Simulation summary

Formula, System, Theory, Remark, Result
α-cristobalite SiO₂(101) surface with 4.9 single silanol groups per nm², "O atom (in HHfI2O; bonded to H and Hf; accepting an H bond from O) of the adsorbed product of the step O-HfI3* + H2O → O-HfI2(OH)* + HI (earlier: HfI4 binds at O-H and loses I as HI), at a coverage of 0.61/nm²", r2SCAN+rVV10, the product may have lower forms, d_O-H 0.96 angstrom; d_O-Hf 1.97 angstrom; H···A hydrogen-bond length (accepted from O) 1.83 angstrom; height above the topmost non-hydrogen atom of the adsorbate-free surface 1.5 angstrom
"hydroxylated α-Al2O3(0001), with 15.3 bridging OH per nm²", "surface O atom (bonded to H and 2 Al, and to Sn of the adsorbate; donating 2 H bonds to O; 0.1 Å above the adsorbate-free surface's top heavy atom) beside reacted SnF4 (split into F3HOSn (with OH from the slab, on O) and F (on Al)), coverage 0.73 per nm²", r2SCAN+rVV10, other products may be lower, d_O-H 1.00 angstrom; minimum bond distance r_min(O–Al) 1.92 angstrom; longest O–Al bond length 2.24 angstrom; bond length between surface O and adsorbate Sn 2.07 angstrom; r(H···O) of the shortest donated H-bond 1.86 angstrom
hydroxylated m-HfO₂(1̄11) slab with 2.3 singly coordinated and 2.3 bridge-bonded OH groups per nm² of surface, "surface O atom (bonded to H and Hf, and to B of the adsorbate; 0.2 Å above the adsorbate-free surface's top heavy atom) beside reacted B2H6 (rearranged), at a coverage of 0.76/nm²", r2SCAN+rVV10, other products may be lower, d_O-H 0.96 angstrom; d_O-Hf 2.22 angstrom; bond length between surface O and adsorbate B 1.46 angstrom
bare Rh(111), "O atom (bonded to H and C, and to Rh of the surface; donating an H bond to O) of intact adsorbed hexafluoroacetylacetone (enol), coverage 1.01 per nm²", r2SCAN+rVV10, -, d_O-H 1.00 angstrom; d_O-C 1.40 angstrom; adsorbate–substrate bond distance d(O–Rh) 2.36 angstrom; donated H-bond length (H···O) 1.65 angstrom; height above the topmost non-hydrogen atom of the adsorbate-free surface 2.3 angstrom
a-Ta₂O₅ functionalized with OH at 4.7 groups/nm², "surface O atom (bonded to H and Ta, and to Ti of the adsorbate; 1.0 Å below the adsorbate-free surface's top heavy atom) beside the adsorbed product of the step O-H* + Ti(NMe2)4 → O-Ti(NMe2)3* + HNMe2, at a coverage of 0.79/nm²", r2SCAN+rVV10, "one small patch, and a learned potential made the glass; the surface is metastable, as it has a lower form; the product may have lower forms", d_O-H 0.97 angstrom; d_O-Ta 2.06 angstrom; bond length between surface O and adsorbate Ti 2.12 angstrom
bare InP(110) surface, "O atom (bonded to H and C; donating an H bond to O) of intact adsorbed acetylacetone (enol), at a coverage of 0.68/nm²", r2SCAN+rVV10, -, d_O-H 1.02 angstrom; d_O-C 1.32 angstrom; donated H-bond length (H···O) 1.52 angstrom; height above the topmost non-hydrogen atom of the adsorbate-free surface 1.5 angstrom
a-InGaZnO₄ functionalized with OH at 6.9 groups/nm², "surface O atom (bonded to H, Ga and In; donating an H bond to O; 2.7 Å below the surface's top heavy atom)", r2SCAN+rVV10, "one small patch, and a learned potential made the glass; the surface is metastable, as it has a lower form", d_O-H 0.98 angstrom; d_O-Ga 1.91 angstrom; d_O-In 2.17 angstrom; donated H-bond length (H···O) 1.82 angstrom
(100)-oriented Si₀.₅Ge₀.₅ in the 2×1 dimer reconstruction with one chemisorbed H at every dimer atom, "O atom (in C5H11O2; bonded to H and C) of reacted tBuCOOH (turned into C5H11O2 (with H from the slab, on Si)), at a coverage of 0.82/nm²", r2SCAN+rVV10, one random arrangement of the alloy; other products may be lower, d_O-H 0.97 angstrom; d_O-C 1.40 angstrom; height above the topmost non-hydrogen atom of the adsorbate-free surface 2.4 angstrom
hydroxylated wz-ZnO(0001) (5.6 μ-OH nm⁻²), "surface O atom (bonded to H and 3 Zn; level with the adsorbate-free surface's top heavy atom) beside the adsorbed product of the step OH* + EtSH → SEt* + H2O, at a coverage of 0.92/nm²", r2SCAN+rVV10, the slab has an unscreened polarization field; the product may have lower forms, d_O-H 0.96 angstrom; minimum bond distance r_min(O–Zn) 2.03 angstrom; longest O–Zn bond length 2.23 angstrom
"Si(100)-(2×1), with one OH and one H on each dimer, and every OH on the same side of the row", "O atom (in a molecule with no bond to the surface; bonded to H and C; accepting an H bond from O, donating an H bond to O) of intact adsorbed MeOH, coverage 0.85 per nm²", r2SCAN+rVV10, -, d_O-H 0.98 angstrom; d_O-C 1.43 angstrom; H···A hydrogen-bond length (accepted from O) 1.65 angstrom; donated H-bond length (H···O) 1.78 angstrom; height above the topmost non-hydrogen atom of the adsorbate-free surface 1.4 angstrom